Calculations on Br3Cu2Tl [Cmcm, No. 63] with AM05 yield a formation energy per atom of -0.46 eV per atom.

Calculations on B3Co7Ho2 [P6/mmm, No. 191] with DFT (PBE) yield a formation energy per atom of -0.41 eV per atom.

With SevenNet-0 (machine-learned potential), we obtain for C2CaGaSc [P-4m2, No. 115] a formation energy per atom of 0.72 eV per atom.

Calculations on AgCo [P-6m2, No. 187] with DFT (PBEsol) (remark: doubtful: it includes the strain energy of another functional's geometry) yield a formation energy per atom of 0.48 eV per atom.

With DFT (PBE), we obtain for Ba2Co2F2OS2 [I4/mmm, No. 139] (remark: doubtful: it includes the strain energy of another functional's geometry) a formation energy per atom of -1.88 eV per atom.

With DFT (PBE), we obtain for Mo2WN3 [P-6m2] (remark: doubtful: it includes the strain energy of another functional's geometry) a formation energy per atom of -0.25 eV per atom.

Calculations on C2Ca3Ge2Hf3 [P-4m2, No. 115] with PET-MAD-S 1.6 (machine-learned potential) yield a formation energy per atom of -0.35 eV per atom.

With DFT-LDA, we obtain for Sc2GaAl [Cmmm] a formation energy per atom of -0.58 eV per atom.

Calculations on AsGa2In3N4 [Imm2, No. 44] with MACE-MPA-0 (machine-learned potential) yield a formation energy per atom of -0.09 eV per atom.

Calculations on CdMgSSe [P3m1, No. 156] with PET-OMAD-S (machine-learned potential) yield a formation energy per atom of -0.95 eV per atom.

Calculations on Al2Be2NiZn [Pm, No. 6] with PET-OMat-S (machine-learned potential) yield a formation energy per atom of -0.01 eV per atom.

Calculations on MoO6TaV2 [R3, No. 146] with MS2 (remark: doubtful: it includes the strain energy of another functional's geometry) yield a formation energy per atom of -2.32 eV per atom.

Calculations on AgLaO2 [I41/amd] with r2SCAN meta-GGA yield a formation energy per atom of -2.31 eV per atom.

Calculations on C5GePb6 [P3m1, No. 156] with PET-OMAD-S (machine-learned potential) (remark: doubtful: it includes the strain energy of another functional's geometry) yield a formation energy per atom of 1.34 eV per atom.

With DFT-LDA, we obtain for AgInCuSn [Pm] a formation energy per atom of 0.04 eV per atom.

Calculations on Fe3Mn3N2Sn2 [P-4m2, No. 115] with TPSS (remark: doubtful: it includes the strain energy of another functional's geometry) yield a formation energy per atom of -0.12 eV per atom.

Calculations on CoFeNi2 [F-43m, No. 216] with DFT (PBE) (remark: doubtful: it includes the strain energy of another functional's geometry) yield a formation energy per atom of 0.04 eV per atom.

With SevenNet-l3i5 (machine-learned potential), we obtain for Fe2MnNi5Pt4 [Pmm2, No. 25] a formation energy per atom of -0.18 eV per atom.

With DFT (PBEsol), we obtain for BaHfO6SrTi [Pmm2, No. 25] a formation energy per atom of -3.35 eV per atom.

Calculations on Cd5HgS3Te3 [P3m1] with r2SCAN meta-GGA yield a formation energy per atom of -0.54 eV per atom.

With DFT (PBEsol), we obtain for Al3C6Zr4 [P6_3/mmc, No. 194] a formation energy per atom of -0.66 eV per atom.

With DFT (PBEsol), we obtain for Fe3Rh [R-3m, No. 166] (remark: doubtful: it includes the strain energy of another functional's geometry) a formation energy per atom of 0.08 eV per atom.

Calculations on CuGaSe2 [P6_3/mmc, No. 194] with DFT (PBEsol) yield a formation energy per atom of -0.19 eV per atom. As measured, CuGaSe2 (I-42d) has a formation enthalpy of -316.6 kJ/mol.

Calculations on Fe2CoPd [P4/mmm] with r²SCAN+rVV10 (remark: doubtful: it includes the strain energy of another functional's geometry) yield a formation energy per atom of -0.02 eV per atom.

Calculations on CHfNTa [P3m1, No. 156] with DFT (PBE) yield a formation energy per atom of -1.09 eV per atom.

Calculations on AlBiO6Sc2 [R3, No. 146] with r2SCAN meta-GGA (remark: doubtful: it includes the strain energy of another functional's geometry) yield a formation energy per atom of -2.98 eV per atom.

With r²SCAN+rVV10, we obtain for Mn3WO6 [R3] (remark: doubtful: it includes the strain energy of another functional's geometry) a formation energy per atom of -2.19 eV per atom.

With rev-vdW-DF2, we obtain for CdSnO2 [P21/m] a formation energy per atom of -1.22 eV per atom.

With DFT (PBEsol), we obtain for ScHf2Nb [Pmm2] a formation energy per atom of 0.10 eV per atom.

Calculations on BaCaO2 [P4/mmm, No. 123] with MACE-MPA-0 (machine-learned potential) yield a formation energy per atom of -2.65 eV per atom.

With DFT (PBE), we obtain for AuF4K [I4/mcm, No. 140] a formation energy per atom of -1.85 eV per atom.

With DFT (PBE), we obtain for Ca2O6SnTi [P4/mmm, No. 123] a formation energy per atom of -2.58 eV per atom.